{"formula": "HfSi3O8", "sg": "C2", "xc": "PBEsol", "remark": "doubtful", "harmonic mean of the directional hole effective masses [m0]": 2.165}
{"formula": "ScPb2TaO6", "sg": "Pmm2", "case": "+2% uniaxial strain along [001], other dimensions held", "xc": "PBE", "remark": "doubtful", "harmonic mean of the directional hole effective masses [m0]": 0.637}
{"formula": "Hf2SSe3", "sg": "P3m1", "xc": "optB88-vdW", "harmonic mean of the directional hole effective masses [m0]": 0.267}
{"formula": "Zn5HgTe6", "sg": "P3m1", "xc": "LAK", "harmonic mean of the directional hole effective masses [m0]": 0.300}